Calculated properties

* Co3NiF4Br4 in No. 8: r2SCAN (remark: doubtful: it includes the strain energy of another functional's geometry) energy of mixing from CoFBr and NiFBr in the P21/m structure 1.910 meV/atom